DFT results

1. clean TiN(100) surface, ordered monolayer of the amine C4H11N (R-NH2 → RNH2*, R = butyl), 4.48 molecules/nm², 2 per cell: rev-vdW-DF2 (remark: this kind of calculation missed its lab check; such tilts were far too large) mean chain tilt from the substrate normal 45.5 °
2. adsorbate-free Nb(110) surface, ordered monolayer of the amine C8H19N (R-NH2 → RNH2*, R = octyl), 5.21 molecules/nm², 2 per cell: rev-vdW-DF2 (remark: this kind of calculation missed its lab check; such tilts were far too large) mean chain tilt from the substrate normal 24.5 °
3. rutile SnO2, clean (110) surface, ordered monolayer of the phosphonic acid C10H6F17O3P (R-PO(OH)2 → RPO3H* + H*, R = 1H,1H,2H,2H-perfluorodecyl, H* on a surface anion), 3.11 molecules/nm², 2 per cell: rev-vdW-DF2 (remark: this kind of calculation missed its lab check; sensitive to the slab's thickness; such tilts were far too large; a proton has passed between the heads, so the equation gives their average form) mean chain tilt from the substrate normal 32 °